Relaxed structures from a DFT study of these cases:
- a regular As-As bond with added H near the interface of Al2O3 on As-terminated GaAs(001)
- a regular As-As bond near the interface of Al2O3 on As-terminated GaAs(001)

They can include metastable forms and reference structures, such as a clean host or a free molecule. Learned potentials proposed many of the starting structures, and made any amorphous part.

A periodic cell (Al56As56Ga48H5O78, charge +1), relaxed in r2SCAN:
243
Lattice="11.3358 0 0 0 11.3358 0 -0.0883 -0.3394 31.3893" pbc="T T T"
As 9.622 3.46 0.046
As 3.631 3.51 0.267
As 1.114 6.518 0.267
As 7.547 7.309 0.31
As 0.873 0.406 0.38
H 0.049 5.462 0.51
As 10.328 10.025 0.552
As 4.859 10.154 0.74
As 6.57 0.586 0.918
Ga 8.578 5.277 1.402
Ga 11.161 2.518 1.63
Ga 2.704 5.262 1.693
Ga 5.382 2.671 1.759
Ga 0.036 8.064 1.81
Ga 5.9 8.175 1.88
Ga 2.759 11.017 1.889
Ga 8.579 10.936 2.085
As 7.076 3.966 3.006
As 4.239 6.732 3.047
As 9.844 6.671 3.122
As 1.318 3.845 3.159
As 1.445 9.478 3.246
As 4.128 1.16 3.288
As 9.941 1.156 3.301
As 7.148 9.532 3.455
Ga 5.652 5.321 4.499
Ga 8.413 2.566 4.583
Ga 11.274 5.289 4.566
Ga 2.87 8.064 4.617
Ga 0.009 10.961 4.635
Ga 2.716 2.537 4.688
Ga 8.553 8.033 4.719
Ga 5.608 11.031 4.668
As 7.056 1.11 6.034
As 4.232 3.942 6.002
As 9.857 3.918 6.036
As 1.399 6.677 6.005
As 7.033 6.672 6.048
As 4.216 9.552 6.04
As 1.379 1.045 6.083
As 9.951 9.529 6.057
Ga 5.624 2.515 7.439
Ga 11.271 2.469 7.448
Ga 5.647 8.143 7.443
Ga 8.492 10.974 7.417
Ga 2.813 5.311 7.456
Ga 8.455 5.295 7.483
Ga 0.026 8.11 7.458
Ga 2.809 10.964 7.482
As 7.08 9.559 8.844
As 9.882 1.042 8.872
As 4.236 1.074 8.865
As 1.381 3.878 8.856
As 7.041 3.885 8.896
As 4.224 6.742 8.871
As 9.902 6.718 8.867
As 1.407 9.529 8.895
Ga 2.802 2.477 10.284
Ga 8.461 2.451 10.286
Ga 5.638 5.336 10.287
Ga 11.294 5.277 10.285
Ga 2.829 8.138 10.324
Ga 8.483 8.134 10.277
Ga 11.298 10.938 10.281
Ga 5.688 11.004 10.256
As 1.392 1.022 11.674
As 7.083 1.051 11.743
As 4.23 3.92 11.693
As 9.849 3.871 11.709
As 1.386 6.685 11.698
As 7.085 6.711 11.724
As 9.859 9.546 11.723
As 4.299 9.585 11.674
Ga 11.249 2.394 13.058
Ga 5.691 2.551 13.096
Ga 2.796 5.289 13.141
Ga 11.26 8.067 13.083
Ga 5.715 8.193 13.104
Ga 2.893 11.004 13.072
Ga 8.445 5.263 13.191
Ga 8.477 10.96 13.196
As 1.407 9.544 14.339
As 1.346 3.762 14.44
As 4.263 1.199 14.492
As 4.276 6.798 14.483
As 9.886 1.047 14.609
As 9.866 6.673 14.582
As 7.009 3.876 14.705
As 7.069 9.548 14.671
Ga 2.742 8.159 15.829
Ga 11.198 5.051 15.878
Ga 0.107 10.949 15.855
Ga 5.614 11.099 15.912
Ga 2.784 2.51 15.995
Ga 5.451 5.321 16.036
Ga 8.534 2.479 16.121
Ga 8.586 8.175 16.105
As 1.864 6.098 16.998
As 10.604 9.082 17.089
As 3.631 10.179 17.079
As 1.824 0.616 17.374
As 10.125 3.622 17.531
As 3.652 4.375 17.451
As 7.034 6.705 17.505
As 7.003 0.951 17.64
H 5.959 2.029 17.936
H 1.393 6.395 18.407
Al 8.683 5.249 18.596
Al 10.254 9.77 19.295
Al 4.134 10.177 19.382
O 9.686 6.173 19.708
Al 6.403 7.436 19.722
O 8.674 10.16 19.857
O 5.049 8.747 19.988
Al 7.636 0.121 20.139
O 10.99 8.281 20.102
O 2.683 2.043 20.228
O 8.173 4.372 20.163
O 2.564 10.296 20.169
O 5.058 0.21 20.301
O 2.281 7.505 20.266
Al 1.476 0.585 20.389
O 5.475 3.269 20.411
O 0.114 10.648 20.409
O 8.362 1.671 20.544
O 5.16 6.297 20.511
Al 1.242 9.067 20.458
Al 4.358 1.901 20.595
O 0.27 1.991 20.607
O 0.342 4.678 20.617
Al 7.254 3.079 20.798
O 2.846 4.715 20.834
Al 1.543 5.949 20.791
Al 3.967 7.58 20.761
O 7.726 7.851 20.816
Al 1.513 3.311 20.94
Al 9.871 4.815 20.935
Al 9.596 7.476 20.946
H 5.069 -0.199 21.224
Al 4.601 4.738 21.15
Al 10.034 1.727 21.322
Al 7.86 9.186 22.019
O 7.311 10.918 21.968
O 9.717 3.329 22.095
O 9.712 6.101 22.192
O 9.6 8.939 22.188
O 1.104 9.097 22.23
O 1.8 0.635 22.266
O 4.359 1.788 22.354
Al 10.947 10.147 22.387
O 10.175 0.437 22.495
O 1.315 6.384 22.52
O 3.756 7.812 22.488
O 7.02 2.906 22.567
O 4.374 10.399 22.709
O 1.47 3.461 22.887
O 4.871 4.552 22.866
Al 3.418 0.424 23.025
Al 2.054 7.905 23.073
O 6.655 8.581 23.239
Al 4.917 8.903 23.309
Al 5.452 2.669 23.434
Al 8.569 3.105 23.422
Al 1.336 1.809 23.563
Al 7.534 0.264 23.665
Al 1.291 5.072 23.717
Al 9.515 5.969 23.92
O 8.643 1.573 24.201
O 11.207 10.365 24.204
O 6.025 0.947 24.299
O 8.453 4.547 24.371
Al 10.049 0.436 24.539
O 2.73 1.128 24.491
O 8.724 7.428 24.468
O 8.634 10.43 24.505
O -0.034 1.825 24.615
Al 4.591 5.078 24.611
O 2.751 5.641 24.588
O 11.081 5.393 24.658
O 2.056 8.526 24.706
Al 6.699 7.702 24.88
O 4.962 3.336 24.956
O 4.892 8.3 24.962
O 6.257 5.971 25.053
Al 9.097 8.924 25.349
Al 0.766 9.56 25.433
O 4.244 10.637 25.845
Al 7.481 4.92 25.859
Al 3.451 9.042 25.867
Al 5.622 0.395 25.955
Al 2.86 0.579 26.191
O 7.555 8.56 26.285
O 10.71 8.78 26.303
Al -0.027 2.004 26.405
Al 2.723 6.048 26.397
O 1.937 10.358 26.43
O 10.297 0.519 26.488
O 4.134 5.045 26.485
Al 10.809 5.142 26.504
O 8.975 5.649 26.613
Al 4.726 3.397 26.738
O 4.461 1.524 26.823
O 1.708 1.897 26.807
O 6.982 0.08 26.908
O 10.591 3.483 26.953
O 6.546 3.847 26.971
O 1.13 5.624 26.966
O 3.166 7.693 26.991
Al 7.699 8.405 28.012
Al 11.102 8.683 28.131
Al 10.321 0.314 28.266
O 3.754 3.157 28.418
Al 8.823 5.671 28.399
O 7.397 6.738 28.487
Al 6.933 0.14 28.63
Al 1.726 2.372 28.561
O 9.392 8.599 28.635
Al 4.44 1.399 28.748
O 11.197 1.778 28.689
Al 6.811 3.574 28.747
O 10.543 5.527 28.653
O 1.035 7.626 28.694
O 0.188 10.345 28.659
Al 2.958 7.71 28.788
O 8.481 4.03 28.877
Al 1.04 5.744 28.921
O 5.13 -0.243 28.966
O 2.655 0.892 29.047
O 6.231 1.93 28.984
O 8.794 0.013 29.098
Al 10.528 3.539 29.072
O 1.051 3.899 29.141
O 2.907 5.895 29.075
O 7.092 9.546 29.23
O 4.835 7.79 29.305
O 5.657 4.858 29.404
O 2.942 9.436 29.379
Al 3.9 4.487 29.644
Al 1.746 10.75 29.558
Al 4.761 9.553 29.744
Al 6.097 6.568 29.757
Al 8.786 9.739 29.974
H 6.854 0.411 30.848

A periodic cell (Al56As56Ga48H5O78, charge +1), relaxed in HSE06:
243
Lattice="11.3358 0 0 0 11.3358 0 -0.0883 -0.3394 31.3893" pbc="T T T"
As 9.62 3.479 0.03
As 3.616 3.52 0.27
As 1.097 6.516 0.251
As 7.557 7.354 0.298
As 0.861 0.413 0.372
H 0.039 5.465 0.536
As 10.334 10.049 0.556
As 4.858 10.178 0.74
As 6.56 0.599 0.909
Ga 8.589 5.315 1.374
Ga 11.168 2.553 1.61
Ga 5.385 2.7 1.74
Ga 2.71 5.297 1.673
Ga 0.04 8.089 1.785
Ga 5.903 8.203 1.867
Ga 2.754 11.045 1.875
Ga 8.577 10.966 2.069
As 7.078 4.007 2.978
As 4.237 6.769 3.029
As 1.32 3.884 3.139
As 9.843 6.709 3.104
As 1.438 9.508 3.232
As 4.126 1.194 3.268
As 9.941 1.194 3.277
As 7.142 9.569 3.44
Ga 11.273 5.329 4.541
Ga 5.653 5.36 4.472
Ga 8.413 2.61 4.552
Ga 2.873 8.105 4.598
Ga 0.003 11.002 4.609
Ga 5.604 11.072 4.643
Ga 2.714 2.578 4.663
Ga 8.552 8.075 4.698
As 7.05 1.16 6.005
As 4.226 3.992 5.977
As 9.852 3.964 6.013
As 1.395 6.722 5.982
As 7.025 6.719 6.026
As 4.213 9.599 6.021
As 9.934 9.586 6.038
As 1.369 1.095 6.057
Ga 11.263 2.52 7.423
Ga 5.623 2.57 7.404
Ga 2.812 5.363 7.433
Ga 0.019 8.166 7.415
Ga 5.646 8.196 7.422
Ga 2.805 11.024 7.448
Ga 8.475 11.035 7.4
Ga 8.453 5.347 7.454
As 4.234 1.134 8.832
As 1.374 3.933 8.833
As 9.895 6.785 8.829
As 1.388 9.597 8.849
As 7.062 9.621 8.836
As 9.864 1.109 8.858
As 7.031 3.945 8.866
As 4.217 6.802 8.853
Ga 2.807 2.537 10.248
Ga 11.289 5.352 10.24
Ga 8.484 8.198 10.247
Ga 11.277 10.99 10.245
Ga 5.662 11.07 10.246
Ga 8.447 2.531 10.27
Ga 5.645 5.401 10.261
Ga 2.81 8.221 10.27
As 1.378 1.08 11.621
As 1.368 6.785 11.649
As 7.081 1.107 11.723
As 4.224 3.988 11.664
As 9.824 3.994 11.678
As 7.082 6.794 11.697
As 9.853 9.605 11.709
As 4.234 9.666 11.66
Ga 11.228 2.47 12.944
Ga 5.694 8.289 13.039
Ga 5.696 2.62 13.058
Ga 2.815 5.43 13.064
Ga 11.242 8.125 13.077
Ga 2.787 11.045 13.079
Ga 8.439 5.385 13.205
Ga 8.478 11.019 13.191
As 1.28 3.933 14.3
As 4.249 1.205 14.437
As 1.373 9.53 14.428
As 9.938 1.144 14.519
As 4.311 6.876 14.455
As 7.013 9.603 14.621
As 7.036 3.939 14.653
As 9.875 6.794 14.652
Ga 3.025 2.939 15.592
Ga 0.023 10.955 15.841
Ga 5.66 -0.122 15.926
Ga 11.187 5.111 15.897
Ga 2.837 8.214 15.865
Ga 5.547 5.415 15.989
Ga 8.52 2.482 16.065
Ga 8.515 8.278 16.131
As 1.912 6.138 16.947
H 2.361 1.651 17.072
As 3.715 10.178 17.187
As 9.531 10.204 17.186
As 3.699 4.454 17.374
As 7.025 1.102 17.549
As 10.154 3.599 17.474
As 7.087 6.694 17.53
As 1.731 0.327 17.552
H 5.934 2.197 17.696
H 1.51 6.425 18.369
Al 8.722 5.177 18.608
Al 10.023 9.809 19.455
Al 4.242 10.205 19.56
O 9.745 6.07 19.724
Al 6.386 7.349 19.76
O 10.883 8.292 19.962
O 5.054 8.67 20.04
O 5.322 0.239 20.121
O 8.201 4.283 20.148
O 8.382 10.09 20.133
O 2.571 10.226 20.213
O 2.728 1.918 20.27
O 2.219 7.415 20.263
Al 7.265 0.081 20.375
O 5.477 3.203 20.436
Al 1.173 9.006 20.437
Al 1.476 0.504 20.468
O 5.114 6.204 20.468
O 0.061 10.596 20.458
O 8.255 1.554 20.589
Al 4.445 1.747 20.605
O 0.26 1.904 20.632
O 0.36 4.574 20.643
Al 3.927 7.498 20.737
Al 7.251 3.028 20.828
O 2.848 4.613 20.82
Al 1.554 5.839 20.843
O 7.741 7.697 20.819
Al 9.59 7.378 20.947
Al 1.533 3.203 20.973
Al 9.891 4.717 20.954
Al 4.595 4.646 21.168
Al 9.986 1.617 21.321
Al 7.865 9.18 21.902
O 9.688 3.228 22.083
O 9.741 6.014 22.2
O 9.602 8.862 22.158
O 1.045 8.982 22.204
O 7.215 10.87 22.161
O 1.786 0.575 22.314
O 4.399 1.668 22.369
Al 10.929 10.077 22.422
O 10.147 0.359 22.523
O 1.331 6.307 22.546
O 3.758 7.678 22.467
O 7.01 2.872 22.602
O 1.48 3.394 22.912
O 4.851 4.488 22.877
O 4.165 10.211 22.925
Al 3.421 0.351 23.056
Al 2.069 7.854 23.058
O 6.673 8.477 23.185
Al 4.934 8.774 23.292
Al 8.565 3.025 23.438
Al 5.453 2.577 23.466
Al 1.349 1.751 23.604
Al 1.308 5.004 23.746
Al 7.522 0.188 23.79
Al 9.535 5.895 23.93
O 8.644 1.512 24.248
O 11.212 10.295 24.215
O 6.017 0.906 24.377
O 8.482 4.474 24.379
O 2.749 1.093 24.52
O 8.757 7.362 24.471
Al 10.054 0.373 24.569
O -0.029 1.761 24.64
Al 4.605 5.021 24.614
O 2.763 5.567 24.609
O 8.667 10.377 24.584
O 11.097 5.324 24.676
O 2.063 8.452 24.698
Al 6.738 7.634 24.842
O 4.964 3.288 24.968
O 6.283 5.904 25.033
O 4.928 8.217 24.96
Al 9.122 8.85 25.363
Al 0.783 9.486 25.429
Al 7.494 4.862 25.85
Al 3.485 8.979 25.833
Al 5.608 0.343 26.014
O 4.251 10.572 25.951
Al 2.86 0.516 26.21
O 7.575 8.488 26.277
O 10.731 8.716 26.311
Al -0.017 1.95 26.426
Al 2.743 6.002 26.402
O 1.925 10.31 26.416
O 10.305 0.479 26.522
O 4.158 5.009 26.494
Al 10.824 5.093 26.521
O 8.984 5.588 26.607
Al 4.738 3.357 26.744
O 4.458 1.488 26.849
O 1.712 1.84 26.834
O 6.989 0.035 26.932
O 10.616 3.435 26.985
O 6.555 3.808 26.976
O 1.148 5.582 26.971
O 3.177 7.653 26.983
Al 7.713 8.377 28.003
Al 11.114 8.655 28.13
Al 10.328 0.28 28.294
O 3.775 3.131 28.429
Al 8.828 5.629 28.385
O 7.421 6.712 28.493
Al 6.943 0.109 28.647
Al 1.728 2.334 28.577
O 10.553 5.494 28.63
O 9.404 8.578 28.635
O 11.209 1.74 28.723
Al 6.811 3.551 28.749
O 1.046 7.595 28.689
O 0.196 10.311 28.678
Al 4.452 1.376 28.755
Al 2.963 7.686 28.775
O 8.478 4.005 28.884
Al 1.053 5.715 28.905
O 5.143 -0.262 28.993
O 6.239 1.907 28.995
O 8.798 -0.017 29.123
O 2.669 0.87 29.077
Al 10.549 3.511 29.057
O 1.065 3.87 29.145
O 2.915 5.875 29.076
O 7.103 9.513 29.225
O 4.838 7.772 29.309
O 5.669 4.844 29.418
O 2.943 9.408 29.388
Al 3.911 4.471 29.636
Al 1.754 10.726 29.562
Al 6.109 6.558 29.749
Al 4.759 9.529 29.744
Al 8.787 9.698 29.974
H 6.842 0.432 30.843

A periodic cell (Al56As56Ga48H5O78, net moment 1 μB), relaxed in HSE06:
243
Lattice="11.3358 0 0 0 11.3358 0 -0.0883 -0.3394 31.3893" pbc="T T T"
As 9.626 3.471 0.029
As 3.629 3.52 0.259
As 1.108 6.51 0.255
As 7.551 7.328 0.305
As 0.865 0.397 0.378
H 0.044 5.456 0.516
As 10.333 10.033 0.548
As 4.858 10.157 0.742
As 6.558 0.581 0.919
Ga 8.583 5.289 1.386
Ga 11.166 2.531 1.615
Ga 2.708 5.274 1.683
Ga 5.38 2.682 1.751
Ga 0.039 8.066 1.797
Ga 5.899 8.175 1.874
Ga 2.754 11.019 1.887
Ga 8.577 10.94 2.075
As 7.079 3.975 2.997
As 4.238 6.737 3.044
As 1.322 3.852 3.149
As 9.842 6.68 3.117
As 1.438 9.482 3.248
As 4.127 1.165 3.282
As 9.942 1.165 3.286
As 7.146 9.538 3.447
Ga 5.652 5.326 4.498
Ga 8.414 2.572 4.576
Ga 11.274 5.294 4.56
Ga 2.872 8.069 4.618
Ga 0.001 10.974 4.632
Ga 2.712 2.543 4.686
Ga 8.55 8.043 4.719
Ga 5.609 11.036 4.663
As 7.056 1.116 6.03
As 9.858 3.923 6.033
As 4.228 3.951 6.002
As 1.4 6.68 6.004
As 7.029 6.681 6.049
As 4.224 9.553 6.04
As 1.37 1.056 6.085
As 9.938 9.549 6.059
Ga 5.623 2.52 7.435
Ga 0.024 8.125 7.443
Ga 8.481 10.991 7.44
Ga 11.264 2.482 7.465
Ga 2.813 5.316 7.471
Ga 8.456 5.302 7.481
Ga 5.649 8.148 7.465
Ga 2.812 10.971 7.471
As 4.234 1.077 8.855
As 9.873 1.061 8.901
As 1.379 3.887 8.878
As 7.04 3.891 8.889
As 4.223 6.744 8.896
As 9.904 6.737 8.851
As 1.408 9.54 8.877
As 7.071 9.572 8.876
Ga 2.806 2.464 10.293
Ga 8.441 2.478 10.321
Ga 5.647 5.322 10.306
Ga 11.291 5.318 10.29
Ga 8.503 8.144 10.289
Ga 2.81 8.154 10.329
Ga -0.021 10.947 10.281
Ga 5.657 11.015 10.288
As 1.398 1.018 11.694
As 4.233 3.89 11.705
As 9.837 3.939 11.712
As 1.379 6.718 11.724
As 7.093 6.724 11.717
As 9.908 9.546 11.726
As 4.23 9.611 11.706
As 7.054 1.062 11.764
Ga 11.252 2.444 13.014
Ga 2.804 5.287 13.12
Ga 5.693 8.207 13.061
Ga 5.64 2.513 13.177
Ga 8.445 5.32 13.243
Ga 11.297 8.111 13.167
Ga 2.831 10.996 13.188
Ga 8.511 10.971 13.157
As 1.352 3.79 14.42
As 4.302 6.756 14.437
As 9.913 1.095 14.518
As 4.212 1.14 14.618
As 1.396 9.53 14.57
As 7.102 9.524 14.553
As 7.025 3.883 14.694
As 9.901 6.727 14.672
Ga 11.218 5.043 15.904
Ga 2.876 8.082 15.89
Ga 0.024 11.031 15.947
Ga 5.774 11.074 15.907
Ga 2.718 2.55 16.048
Ga 5.486 5.312 16.026
Ga 8.525 2.437 16.086
Ga 8.529 8.21 16.127
As 1.923 6.049 17.003
As 4.296 9.614 17.183
As 9.509 10.148 17.166
H 2.614 -0.116 17.305
As 1.478 0.929 17.502
As 10.113 3.607 17.502
As 3.699 4.37 17.453
As 7.029 6.702 17.522
As 7.061 1.022 17.564
H 5.939 2.088 17.708
H 1.485 6.386 18.409
Al 8.692 5.223 18.602
Al 10.033 9.842 19.426
Al 4.272 10.213 19.521
O 9.734 6.121 19.703
Al 6.396 7.397 19.767
O 10.913 8.336 19.959
O 5.296 0.281 20.079
O 8.405 10.132 20.134
O 2.561 10.327 20.064
O 8.185 4.343 20.158
O 5.093 8.726 20.168
Al 7.273 0.131 20.284
O 2.725 2.011 20.265
O 2.249 7.494 20.259
Al 1.45 0.608 20.355
O 5.478 3.236 20.427
Al 1.201 9.089 20.386
O 0.055 10.662 20.42
O 5.135 6.237 20.471
O 8.256 1.607 20.57
Al 4.436 1.785 20.576
O 0.245 1.991 20.633
O 0.357 4.648 20.632
Al 7.247 3.071 20.821
O 2.84 4.695 20.829
Al 1.548 5.921 20.813
Al 3.95 7.522 20.757
O 7.761 7.745 20.813
Al 9.885 4.769 20.932
Al 9.604 7.43 20.931
Al 1.53 3.281 20.956
Al 4.591 4.68 21.142
Al 9.977 1.675 21.301
Al 7.882 9.248 21.865
O 9.68 3.283 22.074
O 9.622 8.916 22.147
O 7.207 10.928 22.118
O 9.745 6.064 22.183
O 1.09 9.075 22.161
O 1.772 0.624 22.252
O 4.4 1.686 22.345
Al 10.952 10.141 22.374
O 10.147 0.414 22.503
O 1.316 6.38 22.528
O 3.768 7.685 22.486
O 7.005 2.909 22.595
O 1.475 3.448 22.893
O 4.843 4.508 22.858
O 4.113 10.226 22.923
Al 3.391 0.382 23.005
Al 2.073 7.922 23.026
O 6.686 8.538 23.175
Al 4.942 8.815 23.266
Al 5.441 2.607 23.441
Al 8.559 3.07 23.423
Al 1.335 1.792 23.549
Al 7.518 0.231 23.747
Al 1.305 5.061 23.711
Al 9.536 5.937 23.907
O 8.639 1.554 24.23
O 11.216 10.341 24.182
O 6.017 0.936 24.361
O 8.482 4.518 24.368
Al 10.052 0.414 24.524
O 2.727 1.121 24.48
O 8.755 7.397 24.461
O -0.032 1.804 24.604
Al 4.599 5.05 24.589
O 2.759 5.596 24.59
O 8.664 10.422 24.558
O 11.095 5.365 24.658
O 2.055 8.487 24.679
Al 6.739 7.677 24.821
O 4.935 8.262 24.942
O 4.962 3.318 24.951
O 6.28 5.944 25.018
Al 9.119 8.895 25.335
Al 0.78 9.531 25.399
Al 7.492 4.903 25.835
Al 3.484 9.01 25.804
O 4.245 10.606 25.934
Al 5.608 0.37 25.992
Al 2.855 0.548 26.171
O 7.58 8.525 26.264
O 10.73 8.761 26.286
Al -0.011 1.987 26.382
Al 2.737 6.033 26.375
O 1.918 10.348 26.396
O 10.313 0.52 26.5
O 4.151 5.038 26.477
Al 10.824 5.119 26.495
O 8.989 5.615 26.604
Al 4.737 3.388 26.725
O 4.457 1.518 26.83
O 1.711 1.869 26.814
O 6.98 0.059 26.925
O 10.625 3.463 26.97
O 6.555 3.843 26.961
O 1.143 5.614 26.958
O 3.174 7.683 26.961
Al 7.722 8.404 27.988
Al 11.122 8.689 28.102
Al 10.337 0.319 28.268
O 3.777 3.157 28.414
Al 8.833 5.651 28.381
O 7.429 6.741 28.488
Al 6.943 0.134 28.638
Al 1.724 2.355 28.559
O 10.554 5.511 28.641
O 9.415 8.606 28.616
Al 4.45 1.399 28.736
O 11.215 1.769 28.728
Al 6.81 3.576 28.732
O 1.045 7.623 28.675
O 0.198 10.343 28.661
Al 2.965 7.711 28.753
O 8.476 4.027 28.881
Al 1.054 5.741 28.891
O 5.144 -0.237 28.996
O 6.239 1.931 28.981
O 8.808 0.017 29.102
O 2.667 0.895 29.065
Al 10.559 3.537 29.058
O 1.075 3.896 29.133
O 2.916 5.903 29.068
O 7.12 9.54 29.216
O 4.844 7.797 29.292
O 5.667 4.869 29.4
O 2.943 9.431 29.374
Al 3.909 4.492 29.625
Al 1.754 10.75 29.551
Al 6.112 6.579 29.738
Al 4.754 9.552 29.74
Al 8.808 9.736 29.949
H 6.843 0.415 30.852

A periodic cell (Al56As56Ga48H5O78, charge -1), relaxed in HSE06:
243
Lattice="11.3358 0 0 0 11.3358 0 -0.0883 -0.3394 31.3893" pbc="T T T"
As 9.627 3.479 0.033
As 3.63 3.535 0.256
As 1.112 6.523 0.256
As 7.545 7.328 0.305
As 0.865 0.398 0.377
H 0.047 5.469 0.506
As 10.329 10.036 0.546
As 4.856 10.158 0.738
As 6.554 0.585 0.919
Ga 8.577 5.291 1.393
Ga 11.163 2.534 1.621
Ga 2.705 5.28 1.688
Ga 5.375 2.686 1.753
Ga 0.036 8.068 1.803
Ga 5.895 8.175 1.876
Ga 2.751 11.019 1.889
Ga 8.574 10.944 2.077
As 7.075 3.975 3.004
As 4.235 6.74 3.052
As 9.838 6.682 3.122
As 1.321 3.855 3.153
As 4.124 1.166 3.285
As 9.939 1.167 3.291
As 1.435 9.484 3.254
As 7.143 9.538 3.448
Ga 5.648 5.327 4.509
Ga 8.411 2.571 4.588
Ga 11.271 5.295 4.57
Ga 2.869 8.07 4.63
Ga -0.002 10.975 4.644
Ga 2.709 2.544 4.695
Ga 8.546 8.045 4.728
Ga 5.607 11.035 4.672
As 7.053 1.115 6.04
As 9.856 3.923 6.043
As 4.224 3.95 6.011
As 1.397 6.679 6.014
As 1.368 1.057 6.094
As 7.026 6.681 6.059
As 9.934 9.549 6.068
As 4.223 9.552 6.05
Ga 5.619 2.518 7.451
Ga 11.262 2.481 7.484
Ga 2.809 5.315 7.488
Ga 8.453 5.301 7.498
Ga 0.019 8.125 7.46
Ga 5.646 8.144 7.485
Ga 2.809 10.97 7.487
Ga 8.476 10.988 7.459
As 4.231 1.075 8.869
As 9.869 1.057 8.915
As 1.377 3.886 8.893
As 7.036 3.888 8.9
As 4.22 6.738 8.913
As 9.9 6.736 8.865
As 1.406 9.537 8.888
As 7.068 9.569 8.893
Ga 2.804 2.461 10.319
Ga 8.434 2.474 10.342
Ga 5.644 5.312 10.334
Ga 11.289 5.319 10.313
Ga 8.501 8.139 10.317
Ga -0.021 10.943 10.303
Ga 5.648 11.009 10.314
Ga 2.808 8.154 10.352
As 1.396 1.013 11.712
As 4.236 3.875 11.733
As 9.833 3.935 11.722
As 1.381 6.715 11.742
As 7.087 6.718 11.737
As 9.916 9.538 11.744
As 4.224 9.608 11.73
As 7.05 1.055 11.782
Ga 11.249 2.444 13.032
Ga 2.813 5.289 13.146
Ga 5.685 8.197 13.096
Ga 5.631 2.484 13.225
Ga -0.027 8.11 13.205
Ga 2.822 10.992 13.226
Ga 8.508 10.958 13.175
Ga 8.442 5.311 13.267
As 1.35 3.792 14.429
As 9.9 1.098 14.526
As 4.27 6.772 14.47
As 1.4 9.527 14.612
As 7.086 9.539 14.563
As 4.205 1.111 14.672
As 7.018 3.878 14.716
As 9.901 6.719 14.687
Ga 11.234 5.045 15.929
Ga 5.489 5.334 16.041
Ga 2.941 8.177 15.989
Ga 0.012 11.037 15.955
Ga 5.687 10.979 15.999
Ga 8.526 2.434 16.113
Ga 2.705 2.549 16.066
Ga 8.494 8.191 16.125
As 1.934 6.073 17.013
As 9.495 10.133 17.153
H 2.589 -0.111 17.314
As 4.649 9.245 17.313
As 1.479 0.911 17.515
As 10.163 3.562 17.511
As 3.696 4.373 17.453
As 7.091 6.627 17.534
As 7.052 1 17.567
H 5.939 2.073 17.736
H 1.458 6.316 18.434
Al 8.74 5.183 18.579
Al 10.031 9.845 19.407
Al 4.269 10.209 19.456
O 9.754 6.112 19.69
Al 6.38 7.446 19.718
O 10.914 8.342 19.948
O 2.557 10.341 20.05
O 5.286 0.291 20.06
O 8.407 10.142 20.123
Al 7.26 0.14 20.227
O 8.209 4.328 20.151
Al 1.449 0.614 20.315
O 2.725 2.024 20.256
O 2.255 7.513 20.258
O 5.119 8.776 20.288
O 5.479 3.244 20.418
O 5.125 6.258 20.436
Al 1.206 9.1 20.37
O 0.043 10.669 20.413
O 8.257 1.605 20.567
Al 4.436 1.789 20.554
O 0.245 1.997 20.626
O 0.361 4.65 20.631
Al 7.248 3.071 20.802
O 2.839 4.703 20.817
Al 1.55 5.933 20.783
Al 3.958 7.547 20.756
O 7.76 7.752 20.777
Al 1.534 3.286 20.939
Al 9.892 4.766 20.923
Al 9.595 7.429 20.902
Al 4.592 4.699 21.11
Al 9.975 1.676 21.286
Al 7.874 9.257 21.823
O 9.692 3.282 22.075
O 9.612 8.917 22.133
O 1.088 9.085 22.149
O 7.194 10.931 22.097
O 1.769 0.629 22.236
O 9.737 6.066 22.168
O 4.402 1.681 22.329
Al 10.943 10.141 22.347
O 10.143 0.418 22.497
O 1.311 6.388 22.507
O 3.764 7.671 22.49
O 7.004 2.918 22.582
O 4.842 4.517 22.834
O 1.478 3.452 22.882
Al 3.383 0.385 22.987
Al 2.07 7.929 23.006
O 4.072 10.214 22.998
O 6.694 8.538 23.161
Al 4.949 8.81 23.233
Al 5.437 2.616 23.417
Al 8.557 3.072 23.407
Al 1.334 1.795 23.525
Al 7.51 0.234 23.719
Al 1.306 5.066 23.681
Al 9.535 5.94 23.886
O 8.632 1.558 24.218
O 11.199 10.332 24.167
O 6.014 0.938 24.351
O 8.487 4.519 24.361
Al 10.044 0.416 24.492
O 2.725 1.133 24.467
O 8.759 7.395 24.456
O 8.655 10.431 24.548
O -0.033 1.802 24.586
Al 4.599 5.057 24.564
O 11.097 5.366 24.639
O 2.755 5.595 24.574
O 2.046 8.476 24.67
Al 6.741 7.683 24.803
O 4.966 3.327 24.932
O 4.943 8.262 24.924
O 6.283 5.948 25.006
Al 9.121 8.904 25.313
Al 0.776 9.53 25.377
Al 7.495 4.909 25.82
Al 3.492 9.009 25.77
Al 5.607 0.371 25.978
O 4.241 10.606 25.953
Al 2.85 0.549 26.152
O 7.584 8.529 26.253
O 10.728 8.766 26.276
Al -0.011 1.99 26.355
Al 2.731 6.04 26.351
O 1.902 10.359 26.373
O 10.31 0.533 26.497
O 4.146 5.044 26.462
Al 10.826 5.115 26.464
O 8.996 5.613 26.6
Al 4.737 3.395 26.705
O 4.458 1.527 26.816
O 1.706 1.869 26.808
O 6.974 0.064 26.921
O 6.555 3.852 26.949
O 1.136 5.623 26.947
O 3.174 7.689 26.943
O 10.636 3.465 26.96
Al 7.728 8.411 27.976
Al 11.124 8.701 28.085
Al 10.338 0.334 28.261
O 3.781 3.163 28.404
Al 8.838 5.651 28.375
O 7.437 6.748 28.485
Al 6.942 0.14 28.631
Al 1.716 2.357 28.551
O 9.42 8.615 28.607
Al 4.45 1.406 28.719
O 11.214 1.778 28.743
Al 6.807 3.583 28.718
O 10.554 5.508 28.66
O 1.044 7.63 28.661
Al 2.965 7.718 28.734
O 0.198 10.353 28.655
O 8.474 4.029 28.875
Al 1.053 5.748 28.875
O 5.144 -0.229 28.997
O 6.239 1.938 28.973
O 8.809 0.028 29.096
O 2.666 0.902 29.061
Al 10.564 3.546 29.062
O 1.083 3.904 29.127
O 2.914 5.912 29.06
O 7.126 9.546 29.207
O 4.846 7.805 29.281
O 5.666 4.877 29.388
O 2.94 9.436 29.365
Al 1.752 10.758 29.545
Al 3.908 4.499 29.612
Al 6.114 6.586 29.73
Al 4.748 9.558 29.733
Al 8.813 9.745 29.936
H 6.843 0.416 30.852
